At the r²SCAN level, Mg3Cu2Cd2P4 (No. 164) (on the lattice of Mg3Cu2Zn2P4) shows a mean nearest-neighbour distance of 2.475 Å and a mean distance between the cadmium site and the 7 closest atoms of 2.738 Å.

At the r²SCAN level, MgCu2GeSe4 (No. 82) (on the lattice of MgCu2SnSe4) shows a mean nearest-neighbour distance of 2.473 Å and a mean distance between the germanium site and the 4 closest atoms of 2.446 Å.

According to GGA-PBEsol, Co2Ni2GeSi (No. 99) (on the lattice of Pt2Ni2GeSi) has a mean nearest-neighbour distance of 2.340 Å and a mean distance between the cobalt site and the 13 closest atoms of 2.789 Å.

At the r²SCAN level, AgInSn (No. 216) (on the lattice of CuInSn) shows a mean nearest-neighbour distance of 2.751 Å and a mean distance between the silver site and the 8 closest atoms of 2.751 Å.

According to r²SCAN, Nb5Pb (No. 65) (+1% biaxial strain in the (010) plane, other dimensions held) has a mean nearest-neighbour distance of 2.856 Å, a shortest bond length from Pb to its first coordination sphere of 2.950 Å and a maximum first-shell bond length around lead of 3.533 Å.

At the r²SCAN level, In4Al2N3Sb3 (P3m1) (on the lattice of In4Al2N3As3) shows a mean nearest-neighbour distance of 2.207 Å and a mean distance between the antimony site and the 4 closest atoms of 2.591 Å.

According to GGA-PBEsol, Li2MnCl4 (No. 121) (spins 120° spiral) has a mean nearest-neighbour distance of 2.339 Å.

At the GGA-PBEsol level, Ir2Pt3Ni2 (R3m) (on the lattice of Co2Pt3Ni2) shows a mean nearest-neighbour distance of 2.524 Å and a mean distance between the iridium site and the 12 closest atoms of 2.622 Å.